## first intermediate in the aqueous cleavage of the Hf-O bond of Hf(OSiH3)2(OH)-OSiH3 (a cluster model of a silicate of Hf) by H2O2 (keeping its O-O bond), 3 further explicit waters, etchant at 1 mol/L, a path on which the metal first binds the new group; at this point: with the bond whole and a new group other than water on the metal
ωB97M-V/SMD//B3LYP-D4 results
Wiberg bond order between the central Hf and the leaving O: 0.74
IAO atomic charge at the Hf centre: 1.67 e
net atomic charge of the leaving O from IAO population analysis: -0.95 e

## transition state in the aqueous cleavage of the Hf-O bond of Hf(OH)3-OAl(OH)2(H2O) (a cluster model of doped or mixed HfO2) by OH⁻, 3 further explicit waters, etchant at 1 mol/L, hydrolysis; at this point: Hf-O breaks
ωB97M-V/SMD//B3LYP-D4 results
Wiberg bond order between the central Hf and the leaving O: 0.13

## the third transition state in the aqueous cleavage of the Hf-O bond of Hf(OH)F2-OHf(OH)3 (a cluster model of HfO2) by HF2⁻, 3 further explicit waters, etchant at 1 mol/L, a path on which the metal first binds the new group; at this point: Hf-O breaks
ωB97M-V/SMD//B3LYP-D4 results
Wiberg bond order between the central Hf and the leaving O: 0.14
IAO atomic charge at the Hf centre: 1.85 e
net atomic charge of the leaving O from IAO population analysis: -0.85 e

## third intermediate in the aqueous cleavage of the Hf-O bond of Hf(OH)2F-OHf(OH)3 (a cluster model of HfO2) by H2O2 (keeping its O-O bond), 3 further explicit waters, etchant at 1 mol/L, a path on which the metal first binds the new group; at this point: with the bond whole and a new group other than water on the metal
ωB97M-V/SMD//B3LYP-D4 results
Wiberg bond order between the central Hf and the leaving O: 0.46
net atomic charge of the leaving O from IAO population analysis: -0.82 e